Crystal, Case, Functional, Remark, Result
"InGaZnO4 (amorphous, quench rate = 3 K/ps)", "O atom (bonded to 3 In and 1 Zn; 3.27 Å from the defect) at interstitial H (charge -1; as H on metal; nearest metals Zn at 1.6 Å, In at 1.8 Å, In at 3.4 Å, In at 3.4 Å and Zn at 3.4 Å)", HSE06 on r²SCAN geometries, such values missed their lab check; a learned potential made the glass; usually not the lowest form at this charge; includes a lasting rearrangement of the glass, ¹⁷O C_Q 2.32 MHz
"amorphous multicomponent oxide with In, Ga and Zn cations in a mole ratio of 4:2:3", "O atom (bonded to 2 In and 2 Zn; 2.30 Å from the defect) at interstitial H (charge +1; as a hydroxyl; nearest metals Zn at 2.3 Å, Zn at 2.6 Å, Zn at 2.7 Å, In at 2.8 Å and In at 2.8 Å)", HSE06 on r²SCAN geometries, such values missed their lab check; a learned potential made the glass, ¹⁷O C_Q 3.22 MHz
"amorphous multicomponent oxide with In, Ga and Zn cations in a mole ratio of 3:1:2", "O atom (bonded to 4 In at 2.08 to 2.28 Å), quenched structure 5, no defects", r²SCAN with semicore states, such values missed their lab check; a learned potential made the glass, ¹⁷O C_Q 2.79 MHz
amorphous In-Ga-Zn oxide (In:Ga:Zn = 2:1:1), "O atom (bonded to 1 In, 1 Ga and 1 Zn; 2.79 Å from the defect) at an O vacancy (charge 0; the missing O was bonded to 2 Ga and 1 Zn; nearest metals Ga at 1.4 Å, Ga at 1.5 Å, Zn at 2.1 Å, Ga at 2.8 Å and Ga at 3.7 Å)", HSE06 on r²SCAN geometries, such values missed their lab check; a learned potential made the glass, ¹⁷O C_Q 5.39 MHz
amorphous form of In2O3, "O atom (bonded to 3 In at 2.05 to 2.14 Å), quenched structure 3, no defects", r²SCAN with semicore states, such values missed their lab check; a learned potential made the glass, ¹⁷O C_Q 3.36 MHz
"amorphous multicomponent oxide with In, Ga and Zn cations in a mole ratio of 2:2:1", "O atom (neighbours In at 2.09 Å (which has 5 O), In at 2.11 Å (5 O), Ga at 2.14 Å (5 O), In at 2.19 Å (6 O); 3.52 Å from the defect) at interstitial H (charge -1; as H on metal; nearest metals In at 1.9 Å, In at 2.0 Å, Zn at 2.5 Å, Ga at 2.7 Å and Zn at 3.1 Å)", HSE06 on r²SCAN geometries, such values missed their lab check; a learned potential made the glass; usually not the lowest form at this charge; includes a lasting rearrangement of the glass, ¹⁷O C_Q -1.54 MHz; EFG asymmetry parameter η 0.52
amorphous In-Ga-Zn oxide (In:Ga:Zn = 1:2:1), "O atom (bonded to 1 In and 2 Ga at 1.85 to 2.23 Å) (the higher in coupling of 2 such), defect-free, quenched sample 1", r²SCAN with semicore states, such values missed their lab check; a learned potential made the glass, ¹⁷O C_Q 4.84 MHz
amorphous InGaO_x (In/Ga = 1/5), "O atom (bonded to 3 Ga; 3.35 Å from the defect) at an O vacancy holding one H (charge +1; as H on metal; the missing O was bonded to 3 Ga; nearest metals Ga at 1.8 Å, Ga at 2.2 Å, Ga at 2.3 Å, Ga at 2.8 Å and Ga at 3.4 Å)", HSE06 on r²SCAN geometries, such values missed their lab check; a learned potential made the glass, ¹⁷O C_Q 6.14 MHz